Simulation summary

reaction Co(EtCp)2(g) + 5 (CH3)3CNH2(g) → Co(s) + 5 CH3C(CH2)NH2(g) + 19/2 C2H4(g) | ωB97M(2) with measured sublimation enthalpies (remark: the same calculation in ωB97M-V missed its lab check) | Δ_rH(298 K) 12.22 eV
reaction Ni(EtCp)2(g) + 5 H2(g) → Ni(s) + 7 C2H4(g) | ωB97M-V with measured sublimation enthalpies (remark: this method missed its lab check) | Δ_rH(298 K) 1.41 eV
reaction 2 NiCp2(g) + 3 AlI3(g) + 13/2 H2(g) → Ni2Al3(s) + 4 CpH(g) + 9 HI(g) | CCSD(T) with measured sublimation enthalpies and rev-vdW-DF2's formation energy of the solid | Δ_rH(298 K) 5.14 eV
reaction Ru(hfac)2(CO)2(g) + 6 NH3(g) → Ru(s) + 6 HCN(g) + 6 CO(g) + H2(g) + 12 HF(g), hfac: hexafluoroacetylacetonate | ωB97M-V with measured sublimation enthalpies (remark: this method missed its lab check) | Δ_rH(298 K) 8.26 eV
reaction Sc(N(CH3)2)3(g) + SiHCl3(g) → ScSi(s) + 14/5 CH3NCH2(g) + 1/5 HCN(g) + 1/2 H2(g) + 1/5 CH4(g) + 3 HCl(g) | CCSD(T) with measured sublimation enthalpies and rev-vdW-DF2's formation energy of the solid | Δ_rH(298 K) 4.54 eV
the reaction MoCp2Cl2(g) + 2 AlH3(N(CH3)3)(g) → Mo(s) + 2 AlCl(g) + 2 N(CH3)3(g) + 5/2 CH2CHCCH(g) + 3 H2(g) | ωB97M(2) with measured sublimation enthalpies (remark: the same calculation in ωB97M-V missed its lab check) | Δ_rH(298 K) 7.18 eV
deposition of solid W from gaseous WCl₆ and HCOOH by WCl₆ + 3 HCOOH → W + 3 CO₂ + 6 HCl, with all other species gaseous | ωB97M(2) with measured sublimation enthalpies (remark: the same calculation in ωB97M-V missed its lab check) | Δ_rH(298 K) -0.19 eV
reaction Rh(hfac)(CO)2(g) + 3/4 Al(CH3)3(g) → Rh(s) + 3/4 Al(hfac)(CH3)2(g) + 1/2 CF3CHO(g) + 1/2 C2H4(g) + 2 CO(g), hfac: hexafluoroacetylacetonate | ωB97M(2) with measured sublimation enthalpies (remark: the same calculation in ωB97M-V missed its lab check) | Δ_rH(298 K) -0.26 eV
the reaction 1/2 [Cu(Me-amd)]2(g) + 3/2 N2O(g) → Cu(s) + CH3NC(CH3)NCO(g) + H2(g) + 3/2 N2(g) + 1/2 H2O(g), Me-amd: N,N'-dimethylacetamidinate | ωB97M-V with measured sublimation enthalpies (remark: this method missed its lab check) | Δ_rH(298 K) -3.86 eV
reaction MoH2Cp2(g) + 4 Si2Cl6(g) → MoSi2(s) + 6 SiCl4(g) + 14/3 C2H2(g) + 2/3 CH4(g) | CCSD(T) with measured sublimation enthalpies and rev-vdW-DF2's formation energy of the solid | Δ_rH(298 K) 5.33 eV
the reaction NiCp(NO)(g) + 5/2 [AlH(CH3)2]2(g) → NiAl(s) + AlCp(g) + 3 Al(CH3)3(g) + HCHO(g) + 3 H2(g) + 1/2 N2(g) | ωB97M(2) with measured sublimation enthalpies and rev-vdW-DF2's formation energy of the solid (remark: the same calculation in ωB97M-V missed its lab check) | Δ_rH(298 K) 0.32 eV